amorphous Al2O3 with 7.2 OH per 100 Å² of surface, MoO2Cl2 adsorbed on a full inhibitor layer of benzotriazole (bound by benzotriazole + OH* → C6H4N3* + H2O; 3.6 per nm²), less one molecule per cell,, 10 Pa gas pressure, 1.11 nm² cell by transition-state theory on HSE06-D3(BJ)//r²SCAN+rVV10 (remark: not checked against measurements; one patch of a glass that a learned potential made; the slab has a lower form; with estimated vibrations) → log10 of the equilibrium fractional coverage by the intact molecule, ignoring reactions (400 °C) -4.2
reaction Ni(cyclo[CCHCHCHCH])(Cp)* → Ni(Cp)* + cyclo[CCHCHCHCH]* on Ni-terminated δ-Ni2Si(100) (axes b < a < c) by r²SCAN+rVV10//rev-vdW-DF2 (remark: the same calculation in rev-vdW-DF2 missed its lab check) → activation barrier from the adsorbed reactant 0.56 eV
amorphous Si3N4 with 4.3×10¹⁴ cm⁻² NH2 and 4.3×10¹⁴ cm⁻² NH, reaction Mo(PhEt)2 → Mo(PhEt)* + PhEt (Mo(PhEt)2 = bis(ethylbenzene)molybdenum) at a full inhibitor layer of acetylacetone (enol) (bound by Hacac + NH2* → C5H7O2* + NH3; 3.4 per nm²), less one molecule per cell,, supercell area of 1.16 nm² by rev-vdW-DF2//r²SCAN+rVV10 (remark: not checked against measurements; from a constrained structure, not a true saddle; its edge-sharing tetrahedra may be unusually reactive; one patch of a glass that a learned potential made; the slab has a lower form; the true top may be higher) → transition-state energy (relative to the separated reactants) 2.62 eV, shift of the transition-state energy by the inhibitor (inhibited less uninhibited surface, each at its best site) 1.74 eV
β-gallium(III) oxide in No. 12, point defect N_i, Cs-symmetric center with net charge -1 at a 3-coordinated oxygen position by r²SCAN → bond length N-O (at the defect) 1.431 Å, net spin moment 0 μB
the reaction Zn(C2H5)* + H* → Zn* + C2H6* on Ni(111) by optB88-vdW//rev-vdW-DF2 (remark: the same calculation in rev-vdW-DF2 missed its lab check) → activation barrier from the separately adsorbed reactants 1.44 eV
bare Ru(0001), reaction AlMe3 → AlMe2* + Me* (AlMe3 = trimethylaluminium) at a full inhibitor layer of butanethiol (bound by BuSH → C4H9S* + ½ H2; 5.7 per nm²), less one molecule per cell,, 1.57 nm² cell by optB88-vdW//r²SCAN+rVV10 (remark: not checked against measurements) → reaction energy (from the separated reactants to the adsorbed products) -0.87 eV
vacuum-separated HfO2 (101) slab containing 12 cation planes and constructed from the non-centrosymmetric orthorhombic structure (space group Pca2_1), polar c axis, 36 Å² surface cell with 3 H2O adsorbed per face and 1 H⁺ moved from the P+ face to the P− face by r²SCAN+rVV10 (remark: not checked against measurements) → surface stress along the cell's 5.01 Å edge (positive if tensile) -0.53 N/m, surface stress perpendicular to the cell's 5.01 Å edge (positive if tensile) 0.36 N/m, magnitude of the shear surface stress along the cell's 5.01 Å edge 0.56 N/m
a-InGaZnO (In:Ga:Zn = 5:1:6), Ga atom (neighbours O at 1.77, 1.82 and 1.83 Å; H at 1.67 Å; nearest metal Zn at 2.86 Å; 1.67 Å from the defect) at an O vacancy holding one H (charge -1; as H on metal; the missing O was bonded to 1 In, 1 Ga and 2 Zn; nearest metals Zn at 1.9 Å, Ga at 1.9 Å, In at 2.2 Å, Zn at 2.3 Å and Zn at 3.4 Å) by r²SCAN (remark: such values missed their lab check; a learned potential made the glass; it may ionize in a larger cell; metals trap two of the electrons, and in HSE06 such forms are almost never as stable as charge +1) → quadrupole coupling C_Q of ⁷¹Ga 25.8 MHz, field-gradient asymmetry η 0.43
a-InGaZnO (In:Ga:Zn = 1:1:2), Zn atom (bonded to 4 O and 1 H; to 4 O without the defect; 2.09 Å from the defect) at interstitial H (charge -1; as H on metal; nearest metals Ga at 1.6 Å, Zn at 2.1 Å, Zn at 3.0 Å, In at 3.2 Å and Zn at 3.3 Å) by LAK on r²SCAN geometries (remark: such values missed their lab check; a learned potential made the glass; usually not the lowest form at this charge; includes a lasting rearrangement of the glass) → quadrupole coupling C_Q of ⁶⁷Zn -23.7 MHz
the aqueous cleavage of the Si-Ge bond of SiH2F-GeH3 (a cluster model of SiGe) by F⁻, 3 further explicit waters, etchant at 1 mol/L, associative path by ωB97M-V/SMD//B3LYP-D4 (remark: this method missed its lab check) → Gibbs energy of the reactant complex relative to the separated reactants (25 °C) 39.4 kJ/mol, Gibbs energy of the first intermediate relative to the separated reactants (adduct, 25 °C) -1.9 kJ/mol, Gibbs energy of the second intermediate relative to the separated reactants (adduct, 25 °C) 41.2 kJ/mol, Gibbs energy of the third transition state relative to the separated reactants (Si-Ge breaks, 25 °C) 45.4 kJ/mol, Gibbs energy of the third intermediate relative to the separated reactants (with the bond broken and a new group on the center, 25 °C) 21.0 kJ/mol, Gibbs energy of the fourth transition state relative to the separated reactants (H transfer, 25 °C) 27.5 kJ/mol
aqueous Si–N bond cleavage in SiF3-NHSiH3 (Si3N4 cluster model) by H2O with the assistance of NH3, 3 additional explicit water molecules, 1 M etchant, associative mechanism by ωB97M-V/SMD//B3LYP-D4 (remark: this method missed its lab check; ωB97M-V's Si-N barriers are far below those from measured etch rates) → Gibbs energy barrier at 25 °C (largest rise from the reactants or any minimum reached first) 33.7 kJ/mol, log10 of the Eyring rate per bond in s⁻¹ (25 °C, 1 mol/L of etchant) 6.9
interstitial H near the interface of nitrided SiO2 on 4H-SiC(11-20), 5.5 Å inside a-SiO2 from interface 1, coordinated by 1 O (q = +1) or 1 Si (q = -1) by HSE06 (remark: one site in one model) → net spin moment (charge state 0) 1 μB, intrinsic atomic orbital (IAO) charge of the H atom (charge state 0) 0.01 e, largest Hirshfeld spin of one atom, on H (charge state 0) 0.89 μB
clean molybdenum (110) surface, reaction [C8H17S]* + Mo(CO)6 → [C8H17S]Mo(CO)5* + CO at a full inhibitor layer of 1-octanethiol (bound by OctSH → C8H17S* + ½ H2; 5.9 per nm²), 10 Pa gas pressure, 1.54 nm² cell by transition-state theory on r²SCAN+rVV10 (remark: not checked against measurements; a higher saddle may lie on the way; from a constrained structure, not a true saddle; the top may be a constrained point on the way into the layer; with estimated vibrations) → Arrhenius activation energy of the reaction from the adsorbed state (250 °C) 3.08 eV, log10 of the prefactor of the reaction from the adsorbed state in s⁻¹ (250 °C) 9.0, log10 of the rate constant of the reaction from the adsorbed state in s⁻¹ (250 °C) -20.7, log10 of the reaction probability per collision (250 °C) -34.5
a single Ru adatom on Ta(110) under 1.5% of biaxial compression by r²SCAN+rVV10 → distance to the nearest Ta atom (at the easiest hop's saddle) 2.37 Å, height above the clean surface's outermost atom (at the easiest hop's saddle) 1.78 Å, Bader charge (at the easiest hop's saddle) -0.90 e, magnitude of its Hirshfeld spin moment (at the easiest hop's saddle) 0.00 μB
ZrO2 (zirconium dioxide) in No. 29, point defect K_i by r²SCAN → Bader charge of the K atom (defect charge +1) 0.71 e
methylated amorphous SiO2 (a model of SiOCH), with 2.8 Si-CH3 and 1.4 OH per nm², reaction OH* + Hthd → thd* + H2O (Hthd = 2,2,6,6-tetramethyl-3,5-heptanedione (enol)), 1.45 nm² cell by r²SCAN+rVV10 (remark: this method missed its lab check on barriers; a higher saddle may lie on the way; one patch of a glass that a learned potential made; the slab may have a lower form) → activation barrier (from the adsorbed state) 1.85 eV, transition-state energy (relative to the separated reactants) 0.77 eV
H interstitial in amorphous InGaZnO4, OH species in charge state -1, O–Zn bond length 2.04 Å, O–In bond length 2.10 Å, nonbonded H···O 1.68 Å to the next O by r²SCAN (remark: a learned potential made the glass; this method's wavenumbers just missed their lab check) → harmonic O-H stretch wavenumber 3139 cm-1, O-H bond length 0.992 Å, Bader charge of H 0.62 e
CsCl-type RuAl(110) with one Al adatom per surface cell, surface area per cell: 101 Å² by PBEsol + Boltzmann transport (remark: the same calculation in r2SCAN missed its lab check on pure metals) → diffuseness 1 - p of electron scattering (share of drift momentum lost, 0 if specular) 0.549, added resistivity times thickness per surface of a thick film (averaged over current directions) 5.97 μΩ cm nm, added resistivity times thickness per surface of a thick film (current along [001]) 2.33 μΩ cm nm, added resistivity times thickness per surface of a thick film (current along [1-10]) 9.62 μΩ cm nm, diffuse-scattering cross-section per defect 13.1 Å², rise in resistivity times thickness over the clean surface's, scaled to one defect per nm² 1.42 μΩ cm nm
gas-phase DEA channel Ge(OH)3 + e⁻ → Ge(OH)2 + OH⁻ by PBE0-D3(BJ)//ωB97X-D3(BJ) (remark: not checked against measurements) → thermochemical threshold energy at 0 K 0.50 eV
gas-phase reaction ZrCl3Br → ZrCl2Br + Cl by PBE0-D3(BJ) (remark: not checked against measurements) → bond dissociation enthalpy at 298 K 472.8 kJ/mol, reaction entropy at 298 K and 1 bar 142 J/(mol K)
gaseous TiF4(CO), name: carbonyltetrafluorotitanium by binary-encounter-Bethe (BEB) theory on Hartree-Fock orbitals with an ωB97M-V threshold (remark: not checked against measurements; its ionization threshold is unsure; Hartree-Fock's electronic state may differ from DFT's) → electron-impact ionization rate coefficient (Maxwellian electrons, kT = 2 eV) 1.1e-17 m³/s, electron-impact ionization rate coefficient (Maxwellian electrons, kT = 3 eV) 2.3e-16 m³/s, electron-impact ionization rate coefficient (Maxwellian electrons, kT = 5 eV) 3.2e-15 m³/s, electron-impact ionization rate coefficient (Maxwellian electrons, kT = 10 eV) 3.1e-14 m³/s
CCN adsorbed on Al3Sc(111) exposing both Al and Sc atoms by RPBE//rev-vdW-DF2 (remark: the same calculation in rev-vdW-DF2 missed its lab check) → formation energy (against CH4(g), NH3(g) and H2(g)) 4.14 eV
isolated Pt⁰–Bi⁰ atom pair, Φ = V/VC, with VC the bare-nucleus Coulomb repulsion, lowest electronic state found by scalar-relativistic r²SCAN (remark: not checked against measurements) → screening function (1 Å apart) 0.00427, screening function (1.1 Å apart) 0.00301
the reaction CH2NH2* → CH2NH* + H* on Al/Rh-terminated RhAl(110) by optB88-vdW//rev-vdW-DF2 (remark: not checked against measurements) → reaction energy (each species adsorbed separately) -0.04 eV
gas-phase dissociative ionization e⁻ + HfCpMe3 → HfCpMe2 + CH3⁺ + 2 e⁻ by B2GP-PLYP-D3(BJ)//ωB97X-D3(BJ) (remark: not checked against measurements) → thermochemical threshold energy at 0 K 13.14 eV
tetragonal (P42/nmc) HfO2 with Al on 12.5% of the cation sites and compensating vacancies on 3.12% of the O sites, clamped to the polar phase's (001) plane at 0% biaxial strain, in its own lowest orientation, one quasi-random Hf28Al4O62 cell by r²SCAN+rVV10 (remark: the tetragonal cell is distorted, and is tetragonal only on average) → density 9.663 g/cm³, effective polar phonon frequency 272 cm-1
amorphous Al2O3 film on a monolayer of MoS2, O atom (bonded to 1 H at 0.96 Å and 2 Al at 1.82 to 1.88 Å; 0.5 Å from the defect's centre; 1.9 Å into the amorphous Al2O3 from the interface) at an O dangling bond (backed by two Al) with added H (charge 0; 1.7 Å into the amorphous Al2O3 from the interface) in a stack by r²SCAN ΔSCF on HSE06+D3(BJ) geometries (remark: atoms' shifts narrowly missed their lab check; one small model of the interface; includes a wider rearrangement of the stack) → core-level O 1s binding-energy shift (relative to the same atom without the defect) -0.11 eV
the reaction SiH4* + Cl* → SiH3* + HCl* on Si-terminated C54-TiSi2(111) by harmonic transition-state theory on r²SCAN+rVV10//rev-vdW-DF2 (remark: the same calculation in rev-vdW-DF2 missed its lab check on barriers) → log10 of the backward rate constant in s⁻¹ (300 °C, per site at unit coverages) 8.9
α-GeSe in Pnma, Y on Ge's site by HSE06 → distance from the Y atom to its nearest neighbour, Se (charge +1) 2.84 Å, displacement of the Y atom from the lattice site (charge +1) 0.58 Å
surface reaction SiCl3(a) → SiCl2(a) + Cl(a) on the Si termination of hexagonal MoSi2(10-11) by harmonic transition-state theory on RPBE//rev-vdW-DF2 (remark: the saddle is mainly another motion than the bond's breaking) → log10 of the forward rate constant in s⁻¹ (200 °C) 8.4, log10 of the forward rate constant in s⁻¹ (300 °C) 9.1, log10 of the forward rate constant in s⁻¹ (400 °C) 9.6, log10 of the backward rate constant in s⁻¹ (300 °C, per site at unit coverages) 4.6
clean tungsten (110) surface, reaction benzaldehyde → C7H5O* + H* (by C-H scission), 10 Pa gas pressure, 1.13 nm² cell by transition-state theory on optB88-vdW//r²SCAN+rVV10 (remark: r2SCAN+rVV10 missed its lab check on sticking probabilities; a lower path may exist; assumes that the H is carried off) → log10 of the net rate per site in s⁻¹, ignoring competing reactions (150 °C) 4.4, log10 of the net rate per site in s⁻¹, ignoring competing reactions (250 °C) 4.3, log10 of the net rate per site in s⁻¹, ignoring competing reactions (350 °C) 4.3, log10 of the net rate per site in s⁻¹, ignoring competing reactions (450 °C) 4.3
gaseous Ni(CO)3, name: tricarbonylnickel by ωB97M-V//ωB97X-D3(BJ) → change in the cation's energy on relaxing from the neutral's geometry -0.64 eV, change in the anion's energy on relaxing from the neutral's geometry -0.15 eV